Simulation summary

Q: What does r²SCAN give for TiNi5 (space group P63/mmc)?
A: The near-Fermi-level density of states (DOS, window half-width ≈ 0.4 eV) is 1.208 states/eV per atom and the relative energy vs. the Cmmm polymorph is 111.0 meV atom⁻¹.